Computed values

Compound  System  Functional  Remark  Result
am-Ga2O3  O atom (bonded to 3 Ga; to 2 Ga without the defect; 3.79 Å from the defect) at an O vacancy holding one H (charge +1; as H on metal; the missing O was bonded to 3 Ga; nearest metals Ga at 1.8 Å, Ga at 2.1 Å, Ga at 2.4 Å, Ga at 3.2 Å and Ga at 3.5 Å)  r2SCAN  not checked against measurements; a learned potential made the glass; without the cell's charged background, about 0.2 eV higher per unit of positive charge; with the core hole its sign may differ  initial-state contribution to the O 1s binding energy shift from the average over O atoms in the defect-free film 0.43 eV; initial-state O 1s core-level binding energy shift relative to the same atom in the defect-free structure 0.17 eV
a-GaZnO (Ga:Zn = 1:5)  O atom (bonded to 2 Ga and 1 Zn; 2.70 Å from the defect) at an O vacancy holding one H (charge +1; as H on metal; the missing O was bonded to 2 Ga and 1 Zn; nearest metals Ga at 1.9 Å, Ga at 2.0 Å, Zn at 2.6 Å, Zn at 3.0 Å and Zn at 3.4 Å)  r2SCAN  not checked against measurements; a learned potential made the glass; without the cell's charged background, about 0.2 eV higher per unit of positive charge; with the core hole its sign may differ  initial-state contribution to the O 1s binding energy shift from the average over O atoms in the defect-free film -0.02 eV; initial-state O 1s core-level binding energy shift relative to the same atom in the defect-free structure 0.16 eV
amorphous InGaZnO4 generated with a cooling rate of 3 K/ps  O atom (bonded to 2 In, 1 Ga and 1 Zn; 3.72 Å from the defect) at interstitial H (charge +1; as a hydroxyl; nearest metals Ga at 2.4 Å, Zn at 2.5 Å, In at 2.9 Å, Zn at 3.0 Å and Ga at 3.3 Å)  r2SCAN  not checked against measurements; a learned potential made the glass; without the cell's charged background, about 0.2 eV higher per unit of positive charge; with the core hole its sign may differ  initial-state contribution to the O 1s binding energy shift from the average over O atoms in the defect-free film -0.01 eV; initial-state O 1s core-level binding energy shift relative to the same atom in the defect-free structure -0.15 eV
amorphous In2O3  O atom (bonded to 3 In; to 4 In without the defect; 3.94 Å from the defect) at two interstitial H from a split H2 (charge 0; as one H on metal and a hydroxyl; the metals nearest to either H are In at 1.9 Å, In at 2.1 Å, In at 2.6 Å, In at 2.6 Å and In at 3.1 Å)  r2SCAN  not checked against measurements; a learned potential made the glass; includes a lasting rearrangement of the glass; with the core hole its sign may differ  initial-state contribution to the O 1s binding energy shift from the average over O atoms in the defect-free film 0.15 eV; initial-state O 1s core-level binding energy shift relative to the same atom in the defect-free structure -0.33 eV
amorphous indium gallium zinc oxide with an atomic ratio of In:Ga:Zn = 4:1:1  O atom (bonded to 3 In and 1 Zn; 2.96 Å from the defect) at an O vacancy with one H 2.6 Å away (charge -1; as H on metal; the missing O was bonded to 3 In and 1 Zn; the metals nearest to the vacant site are Ga at 1.7 Å, In at 1.7 Å, In at 2.5 Å, In at 2.9 Å and Zn at 3.2 Å)  r2SCAN  not checked against measurements; a learned potential made the glass; metals trap two of the electrons, and in HSE06 such forms are almost never as stable as charge +1; without the cell's charged background, about 0.2 eV higher per unit of positive charge; with the core hole its sign may differ  initial-state contribution to the O 1s binding energy shift from the average over O atoms in the defect-free film -0.11 eV; initial-state O 1s core-level binding energy shift relative to the same atom in the defect-free structure 0.04 eV
amorphous Ga-Zn oxide (Ga:Zn = 2:1)  O atom (bonded to 2 Ga and 1 Zn; 2.92 Å from the defect) at an O vacancy (charge 0; the missing O was bonded to 3 Ga; nearest metals Ga at 1.4 Å, Ga at 1.5 Å, Ga at 2.8 Å, Ga at 3.4 Å and Ga at 3.6 Å)  r2SCAN  not checked against measurements; a learned potential made the glass; includes a lasting rearrangement of the glass; with the core hole its sign may differ  initial-state contribution to the O 1s binding energy shift from the average over O atoms in the defect-free film -0.03 eV; initial-state O 1s core-level binding energy shift relative to the same atom in the defect-free structure -0.24 eV
a-InZnO (In:Zn = 1:5)  O atom (bonded to 4 Zn; 2.89 Å from the defect) at an O vacancy (charge 0; the missing O was bonded to 4 Zn; nearest metals Zn at 1.6 Å, Zn at 1.7 Å, Zn at 1.8 Å, Zn at 2.0 Å and Zn at 3.4 Å)  r2SCAN  not checked against measurements; a learned potential made the glass; with the core hole its sign may differ  initial-state contribution to the O 1s binding energy shift from the average over O atoms in the defect-free film 0.24 eV; initial-state O 1s core-level binding energy shift relative to the same atom in the defect-free structure 0.11 eV
amorphous indium gallium zinc oxide with an atomic ratio of In:Ga:Zn = 2:1:2  O atom (bonded to 1 In and 3 Zn; 3.05 Å from the defect) at an O vacancy holding one H (charge +1; as H on metal; the missing O was bonded to 2 Ga and 1 Zn; nearest metals Ga at 1.7 Å, Zn at 2.1 Å, Ga at 2.8 Å, Zn at 2.9 Å and In at 3.4 Å)  r2SCAN  not checked against measurements; a learned potential made the glass; includes a lasting rearrangement of the glass; without the cell's charged background, about 0.2 eV higher per unit of positive charge; with the core hole its sign may differ  initial-state contribution to the O 1s binding energy shift from the average over O atoms in the defect-free film -0.18 eV; initial-state O 1s core-level binding energy shift relative to the same atom in the defect-free structure 0.08 eV
amorphous indium gallium zinc oxide with an atomic ratio of In:Ga:Zn = 1:3:2  O atom (bonded to 1 Ga and 3 Zn; 2.56 Å from the defect) at interstitial H (charge -1; as a hydroxyl; nearest metals Zn at 2.4 Å, Zn at 2.4 Å, Zn at 2.4 Å, Ga at 2.6 Å and In at 2.7 Å)  r2SCAN  not checked against measurements; a learned potential made the glass; metals trap two of the electrons, and in HSE06 such forms are almost never as stable as charge +1; includes a lasting rearrangement of the glass; without the cell's charged background, about 0.2 eV higher per unit of positive charge; with the core hole its sign may differ  initial-state contribution to the O 1s binding energy shift from the average over O atoms in the defect-free film 0.03 eV; initial-state O 1s core-level binding energy shift relative to the same atom in the defect-free structure -0.34 eV
amorphous indium gallium zinc oxide with an atomic ratio of In:Ga:Zn = 2:1:3  O atom (bonded to 1 In, 1 Ga and 1 Zn; 3.02 Å from the defect) at interstitial H (charge +1; as a hydroxyl; nearest metals Zn at 2.4 Å, In at 2.5 Å, Zn at 2.7 Å, In at 2.7 Å and Ga at 3.0 Å)  r2SCAN  not checked against measurements; a learned potential made the glass; includes a lasting rearrangement of the glass; without the cell's charged background, about 0.2 eV higher per unit of positive charge; with the core hole its sign may differ  initial-state contribution to the O 1s binding energy shift from the average over O atoms in the defect-free film 0.29 eV; initial-state O 1s core-level binding energy shift relative to the same atom in the defect-free structure 0.06 eV
amorphous In-Zn oxide (In:Zn = 2:1)  O atom (neighbours In at 2.15 Å (which has 6 O), In at 2.16 Å (5 O), In at 2.22 Å (6 O), Zn at 2.39 Å (5 O)), defect-free, quenched sample 5  r2SCAN  not checked against measurements; a learned potential made the glass  initial-state contribution to the O 1s binding energy shift from the average over O atoms in the defect-free film -0.34 eV
amorphous indium gallium zinc oxide with an atomic ratio of In:Ga:Zn = 1:4:1  O atom (bonded to 3 Ga and 1 Zn; 3.07 Å from the defect) at an O vacancy holding one H (charge -1; as H on metal; the missing O was bonded to 2 Ga; nearest metals Ga at 1.9 Å, Ga at 2.3 Å, Zn at 2.6 Å, Ga at 2.9 Å and Zn at 3.0 Å)  r2SCAN  not checked against measurements; a learned potential made the glass; metals trap two of the electrons, and in HSE06 such forms are almost never as stable as charge +1; without the cell's charged background, about 0.2 eV higher per unit of positive charge; with the core hole its sign may differ  initial-state contribution to the O 1s binding energy shift from the average over O atoms in the defect-free film -0.03 eV; initial-state O 1s core-level binding energy shift relative to the same atom in the defect-free structure -0.34 eV
a-InGaO (In:Ga = 2:1)  O atom (bonded to 3 In; 2.66 Å from the defect) at an O vacancy (charge +2; the missing O was bonded to 4 In; nearest metals In at 2.3 Å, In at 2.4 Å, In at 2.5 Å, In at 2.8 Å and In at 3.0 Å)  r2SCAN  not checked against measurements; a learned potential made the glass; without the cell's charged background, about 0.2 eV higher per unit of positive charge; with the core hole its sign may differ  initial-state contribution to the O 1s binding energy shift from the average over O atoms in the defect-free film 0.04 eV; initial-state O 1s core-level binding energy shift relative to the same atom in the defect-free structure 0.25 eV
amorphous indium gallium zinc oxide with an atomic ratio of In:Ga:Zn = 1:2:1  O atom (bonded to 1 Ga and 2 Zn; 2.69 Å from the defect) at an O vacancy holding two H (charge 0; as two H on metals; the missing O was bonded to 1 In, 1 Ga and 1 Zn; nearest metals Zn at 1.8 Å, Ga at 2.1 Å, In at 2.6 Å, Ga at 3.1 Å and Ga at 3.2 Å)  r2SCAN  not checked against measurements; a learned potential made the glass; with the core hole its sign may differ  initial-state contribution to the O 1s binding energy shift from the average over O atoms in the defect-free film -0.24 eV; initial-state O 1s core-level binding energy shift relative to the same atom in the defect-free structure 0.13 eV
amorphous Ga-Zn oxide (Ga:Zn = 1:1)  O atom (bonded to 1 Ga and 3 Zn; 2.90 Å from the defect) at an O vacancy holding one H (charge +1; as H on metal; the missing O was bonded to 1 Ga and 3 Zn; nearest metals Zn at 1.7 Å, Zn at 2.0 Å, Ga at 2.1 Å, Zn at 2.9 Å and Ga at 3.4 Å)  r2SCAN  not checked against measurements; a learned potential made the glass; without the cell's charged background, about 0.2 eV higher per unit of positive charge; with the core hole its sign may differ  initial-state contribution to the O 1s binding energy shift from the average over O atoms in the defect-free film 0.29 eV; initial-state O 1s core-level binding energy shift relative to the same atom in the defect-free structure 0.08 eV
amorphous In-Zn oxide (In:Zn = 1:2)  O atom (bonded to 3 Zn; 3.15 Å from the defect) at interstitial H (charge -1; as H on metal; nearest metals Zn at 1.8 Å, In at 2.0 Å, In at 2.1 Å, Zn at 2.9 Å and Zn at 2.9 Å)  r2SCAN  not checked against measurements; a learned potential made the glass; usually not the lowest form at this charge; includes a lasting rearrangement of the glass; without the cell's charged background, about 0.2 eV higher per unit of positive charge; with the core hole its sign may differ  initial-state contribution to the O 1s binding energy shift from the average over O atoms in the defect-free film -0.29 eV; initial-state O 1s core-level binding energy shift relative to the same atom in the defect-free structure 0.10 eV
amorphous indium gallium zinc oxide with an atomic ratio of In:Ga:Zn = 3:1:1  O atom (bonded to 2 In, 1 Ga and 1 Zn; 2.73 Å from the defect) at an O vacancy with one H 3.6 Å away (charge -1; as H on metal; the missing O was bonded to 2 In and 1 Zn; the metals nearest to the vacant site are In at 1.6 Å, In at 2.1 Å, In at 2.2 Å, Zn at 2.6 Å and Zn at 3.1 Å)  r2SCAN  not checked against measurements; a learned potential made the glass; it may ionize in a larger cell; metals trap two of the electrons, and in HSE06 such forms are almost never as stable as charge +1; without the cell's charged background, about 0.2 eV higher per unit of positive charge; with the core hole its sign may differ  initial-state contribution to the O 1s binding energy shift from the average over O atoms in the defect-free film 0.39 eV; initial-state O 1s core-level binding energy shift relative to the same atom in the defect-free structure 0.21 eV
amorphous indium gallium zinc oxide with an atomic ratio of In:Ga:Zn = 3:1:2  O atom (bonded to 3 In and 1 Zn; 3.94 Å from the defect) at interstitial H (charge -1; as a hydroxyl; nearest metals In at 2.5 Å, In at 2.6 Å, Zn at 2.6 Å, Zn at 2.7 Å and Zn at 2.7 Å)  r2SCAN  not checked against measurements; a learned potential made the glass; metals trap two of the electrons, and in HSE06 such forms are almost never as stable as charge +1; includes a lasting rearrangement of the glass; without the cell's charged background, about 0.2 eV higher per unit of positive charge; with the core hole its sign may differ  initial-state contribution to the O 1s binding energy shift from the average over O atoms in the defect-free film 0.08 eV; initial-state O 1s core-level binding energy shift relative to the same atom in the defect-free structure 0.28 eV
amorphous In-Ga-Zn oxide (In:Ga:Zn = 1:3:6)  O atom (bonded to 2 Ga and 2 Zn; to 1 Ga and 2 Zn without the defect; 3.21 Å from the defect) at interstitial H (charge -1; as a hydroxyl; nearest metals Zn at 2.2 Å, Zn at 2.4 Å, Ga at 2.4 Å, Zn at 2.7 Å and Zn at 2.8 Å)  r2SCAN  not checked against measurements; a learned potential made the glass; metals trap two of the electrons, and in HSE06 such forms are almost never as stable as charge +1; includes a lasting rearrangement of the glass; without the cell's charged background, about 0.2 eV higher per unit of positive charge; with the core hole its sign may differ  initial-state contribution to the O 1s binding energy shift from the average over O atoms in the defect-free film 0.52 eV; initial-state O 1s core-level binding energy shift relative to the same atom in the defect-free structure 0.64 eV
amorphous indium gallium zinc oxide with an atomic ratio of In:Ga:Zn = 3:2:1  O atom (bonded to 3 In and 1 Ga; to 2 In and 1 Ga without the defect; 2.96 Å from the defect) at interstitial H (charge -1; as a hydroxyl; nearest metals Ga at 2.6 Å, Ga at 2.6 Å, In at 2.6 Å, Ga at 2.6 Å and In at 2.7 Å)  r2SCAN  not checked against measurements; a learned potential made the glass; it may ionize in a larger cell; metals trap two of the electrons, and in HSE06 such forms are almost never as stable as charge +1; without the cell's charged background, about 0.2 eV higher per unit of positive charge; with the core hole its sign may differ  initial-state contribution to the O 1s binding energy shift from the average over O atoms in the defect-free film -0.24 eV; initial-state O 1s core-level binding energy shift relative to the same atom in the defect-free structure -0.10 eV
amorphous Ga-Zn oxide (Ga:Zn = 5:1)  O atom (of a hydroxyl; neighbours Ga at 1.89 Å (which has 4 O), Ga at 1.89 Å (4 O); H at 0.973 Å; 0.97 Å from the defect) at interstitial H (charge +1; as a hydroxyl; nearest metals Ga at 2.4 Å, Ga at 2.4 Å, Ga at 2.8 Å, Ga at 3.0 Å and Ga at 3.1 Å)  r2SCAN  not checked against measurements; a learned potential made the glass; without the cell's charged background, about 0.2 eV higher per unit of positive charge; with the core hole its sign may differ  initial-state contribution to the O 1s binding energy shift from the average over O atoms in the defect-free film 1.17 eV; initial-state O 1s core-level binding energy shift relative to the same atom in the defect-free structure 1.68 eV
amorphous In-Ga-Zn oxide (In:Ga:Zn = 1:1:4)  O atom (bonded to 4 Zn; 2.89 Å from the defect) at an O vacancy holding two H (charge +2; as one H on metal and a hydroxyl; the missing O was bonded to 1 In, 1 Ga and 2 Zn; nearest metals Ga at 1.9 Å, Zn at 2.0 Å, In at 2.6 Å, Ga at 3.3 Å and Zn at 3.5 Å)  r2SCAN  not checked against measurements; a learned potential made the glass; the structure isn't a minimum in HSE06; without the cell's charged background, about 0.2 eV higher per unit of positive charge; with the core hole its sign may differ  initial-state contribution to the O 1s binding energy shift from the average over O atoms in the defect-free film 0.21 eV; initial-state O 1s core-level binding energy shift relative to the same atom in the defect-free structure 0.26 eV
a-InGaO (In:Ga = 1:1)  O atom (bonded to 1 In and 2 Ga; 3.23 Å from the defect) at interstitial H (charge -1; as H on metal; nearest metals In at 1.8 Å, In at 2.1 Å, In at 3.1 Å, Ga at 3.3 Å and Ga at 3.3 Å)  r2SCAN  not checked against measurements; a learned potential made the glass; usually not the lowest form at this charge; includes a lasting rearrangement of the glass; without the cell's charged background, about 0.2 eV higher per unit of positive charge; with the core hole its sign may differ  initial-state contribution to the O 1s binding energy shift from the average over O atoms in the defect-free film 0.18 eV; initial-state O 1s core-level binding energy shift relative to the same atom in the defect-free structure -0.02 eV
amorphous indium gallium zinc oxide with an atomic ratio of In:Ga:Zn = 2:1:1  O atom (bonded to 4 In; 4.00 Å from the defect) at an O vacancy holding one H (charge +1; as H on metal; the missing O was bonded to 1 In, 2 Ga and 1 Zn; nearest metals Ga at 1.8 Å, Zn at 1.8 Å, In at 2.2 Å, Ga at 2.9 Å and In at 3.7 Å)  r2SCAN  not checked against measurements; a learned potential made the glass; without the cell's charged background, about 0.2 eV higher per unit of positive charge; with the core hole its sign may differ  initial-state contribution to the O 1s binding energy shift from the average over O atoms in the defect-free film 0.17 eV; initial-state O 1s core-level binding energy shift relative to the same atom in the defect-free structure -0.03 eV
amorphous indium gallium zinc oxide with an atomic ratio of In:Ga:Zn = 10:1:1  O atom (bonded to 3 In and 1 Ga; to 2 In and 1 Ga without the defect; 2.65 Å from the defect) at two interstitial H from a split H2 (charge 0; as one H on metal and a hydroxyl; the metals nearest to either H are In at 1.9 Å, In at 2.0 Å, In at 2.5 Å, In at 2.6 Å and In at 2.7 Å)  r2SCAN  not checked against measurements; a learned potential made the glass; with the core hole its sign may differ  initial-state contribution to the O 1s binding energy shift from the average over O atoms in the defect-free film -0.07 eV; initial-state O 1s core-level binding energy shift relative to the same atom in the defect-free structure -0.09 eV
a-InGaO (In:Ga = 1:2)  O atom (bonded to 1 In and 2 Ga; 3.61 Å from the defect) (the higher in shift of 2 such) at an O vacancy with one H 2.7 Å away (charge -1; as H on metal; the missing O was bonded to 1 In and 2 Ga; the metals nearest to the vacant site are Ga at 0.8 Å, In at 2.3 Å, Ga at 2.8 Å, Ga at 3.2 Å and Ga at 3.5 Å)  r2SCAN  not checked against measurements; a learned potential made the glass; metals trap two of the electrons, and in HSE06 such forms are almost never as stable as charge +1; without the cell's charged background, about 0.2 eV higher per unit of positive charge; with the core hole its sign may differ  initial-state contribution to the O 1s binding energy shift from the average over O atoms in the defect-free film 0.23 eV; initial-state O 1s core-level binding energy shift relative to the same atom in the defect-free structure -0.35 eV
amorphous In-Ga oxide (In:Ga = 3:1)  O atom (bonded to 4 In; 3.86 Å from the defect) at an O vacancy (charge +2; the missing O was bonded to 4 In; nearest metals In at 2.2 Å, In at 2.4 Å, In at 2.7 Å, In at 2.7 Å and In at 3.3 Å)  r2SCAN  not checked against measurements; a learned potential made the glass; includes a lasting rearrangement of the glass; without the cell's charged background, about 0.2 eV higher per unit of positive charge; with the core hole its sign may differ  initial-state contribution to the O 1s binding energy shift from the average over O atoms in the defect-free film -0.12 eV; initial-state O 1s core-level binding energy shift relative to the same atom in the defect-free structure -0.34 eV
amorphous indium gallium zinc oxide with an atomic ratio of In:Ga:Zn = 2:3:1  O atom (bonded to 2 In and 1 Ga; 2.31 Å from the defect) at an O vacancy holding one H (charge -1; as H on metal; the missing O was bonded to 1 In, 2 Ga and 1 Zn; nearest metals Ga at 1.6 Å, Ga at 1.8 Å, Zn at 2.5 Å, In at 2.8 Å and Ga at 3.3 Å)  r2SCAN  not checked against measurements; a learned potential made the glass; metals trap two of the electrons, and in HSE06 such forms are almost never as stable as charge +1; without the cell's charged background, about 0.2 eV higher per unit of positive charge; with the core hole its sign may differ  initial-state contribution to the O 1s binding energy shift from the average over O atoms in the defect-free film 0.14 eV; initial-state O 1s core-level binding energy shift relative to the same atom in the defect-free structure 0.17 eV
a-GaZnO (Ga:Zn = 1:2)  O atom (bonded to 2 Ga and 1 Zn; 2.84 Å from the defect) at an O vacancy holding one H (charge +1; as H on metal; the missing O was bonded to 2 Ga and 1 Zn; nearest metals Ga at 2.1 Å, Zn at 2.3 Å, Ga at 2.4 Å, Ga at 3.0 Å and Zn at 3.2 Å)  r2SCAN  not checked against measurements; a learned potential made the glass; includes a lasting rearrangement of the glass; without the cell's charged background, about 0.2 eV higher per unit of positive charge; with the core hole its sign may differ  initial-state contribution to the O 1s binding energy shift from the average over O atoms in the defect-free film 0.05 eV; initial-state O 1s core-level binding energy shift relative to the same atom in the defect-free structure -0.22 eV
amorphous indium gallium zinc oxide with an atomic ratio of In:Ga:Zn = 5:1:3  O atom (bonded to 1 In, 1 Ga and 2 Zn; 3.34 Å from the defect) at interstitial H (charge -1; as a hydroxyl; nearest metals Zn at 2.6 Å, Zn at 2.6 Å, In at 2.6 Å, In at 2.6 Å and Ga at 2.7 Å)  r2SCAN  not checked against measurements; a learned potential made the glass; metals trap two of the electrons, and in HSE06 such forms are almost never as stable as charge +1; includes a lasting rearrangement of the glass; without the cell's charged background, about 0.2 eV higher per unit of positive charge; with the core hole its sign may differ  initial-state contribution to the O 1s binding energy shift from the average over O atoms in the defect-free film 0.73 eV; initial-state O 1s core-level binding energy shift relative to the same atom in the defect-free structure -0.10 eV
amorphous In-Ga-Zn oxide (In:Ga:Zn = 5:1:6)  O atom (bonded to 2 In and 2 Zn; to 1 In and 3 Zn without the defect; 2.56 Å from the defect) at an O vacancy holding two H (charge 0; as two H on metals; the missing O was bonded to 1 In and 2 Zn; nearest metals Zn at 1.9 Å, In at 2.1 Å, Zn at 2.1 Å, Zn at 2.8 Å and Zn at 3.0 Å)  r2SCAN  not checked against measurements; a learned potential made the glass; includes a lasting rearrangement of the glass; with the core hole its sign may differ  initial-state contribution to the O 1s binding energy shift from the average over O atoms in the defect-free film 0.25 eV; initial-state O 1s core-level binding energy shift relative to the same atom in the defect-free structure 0.32 eV